At the r2SCAN + Boltzmann transport with a constant relaxation time level, Sc₅Si₃ (space group P6₃/mcm) (crystal structure from r2SCAN) (remark: this method missed its lab check on Hall coefficients for a constant mean free path) shows an ordinary R_H at 295 K (H ∥ a, low-field limit, negative if electron-like) of -8.07 ×10⁻¹⁰ m³/C, a low-field ordinary R_H (295 K, H ∥ c) of -8.32 ×10⁻¹⁰ m³/C and a direction-averaged initial slope dρ_H/dB of the ordinary Hall resistivity at 295 K (negative if electron-like) of -8.15 ×10⁻¹⁰ m³/C.

According to HSE06 + Boltzmann transport with a constant relaxation time, AuCu3-type LuPt₃ (crystal structure from r2SCAN) (remark: the same calculation in r2SCAN missed its lab check on Hall coefficients for a constant mean free path) has an ordinary Hall coefficient R_0 in the weak-field limit at 295 K (negative for electron-like carriers) of 2.48 ×10⁻¹⁰ m³/C.

According to LAK + Boltzmann transport with a constant mean free path, SrAl₂ (space group Imma) (at the r2SCAN equilibrium geometry, lattice constants ordered a < c < b) (remark: the same calculation in r2SCAN missed its lab check; a component's sign depends on the scattering that is assumed; so anisotropic that a polycrystal's value can lie far from the mean) has an ordinary R_H at 295 K (H ∥ a, low-field limit, negative if electron-like) of -4.95 ×10⁻¹⁰ m³/C, an ordinary R_H at 295 K (H ∥ b, low-field limit, negative if electron-like) of 21.5 ×10⁻¹⁰ m³/C, a low-field ordinary R_H (295 K, H ∥ c) of 9.56 ×10⁻¹⁰ m³/C and a direction-averaged initial slope dρ_H/dB of the ordinary Hall resistivity at 295 K (negative if electron-like) of 8.70 ×10⁻¹⁰ m³/C.

According to LAK + Boltzmann transport with a constant mean free path, Li₃Zn₂Sn₄ (space group P6₃/mmc) (crystal structure from r2SCAN) (remark: the same calculation in r2SCAN missed its lab check) has an ordinary R_H at 295 K (H ∥ a, low-field limit, negative if electron-like) of 11.5 ×10⁻¹⁰ m³/C, a low-field ordinary R_H (295 K, H ∥ c) of 13.7 ×10⁻¹⁰ m³/C and a direction-averaged initial slope dρ_H/dB of the ordinary Hall resistivity at 295 K (negative if electron-like) of 12.2 ×10⁻¹⁰ m³/C.